First-principles data

Ba3NiO4 [R-3c], biaxially strained by -0.5% in the (0001) plane by vdW-DF -> calculated band gap 0.61 eV
SnSi3S8 [C2], on the lattice of SnSi3Se8 by DFT-HSE06 -> calculated band gap 3.46 eV